Simulation summary

Calculations on an O atom (bonded to 1 In, 1 Ga and 2 Zn; 3.69 Å from the defect) at interstitial H (charge +1; as a hydroxyl; nearest metals Ga at 2.4 Å, Ga at 2.5 Å, Zn at 2.6 Å, Zn at 2.7 Å and Ga at 2.9 Å) in amorphous In-Ga-Zn-O (In:Ga:Zn = 1:3:6) with HSE06 on r2SCAN geometries (remark: such values missed their lab check; a learned potential made the glass) yield a ¹⁷O C_Q of 5.16 MHz.
Calculations on an ordered monolayer of the alcohol C8H18O (R-OH → RO* + ½ H2, R = octyl) on bare (100)-oriented TiN surface (surface density 3.74 molecules per nm², 1 in each cell) with r2SCAN+rVV10 on rev-vdW-DF2 geometries (remark: not checked against measurements) yield an energy change per molecule on reaction of the gas with the uncoated surface (negative if energy is released) of -2.10 eV and a substrate work function before coating of 2.79 eV.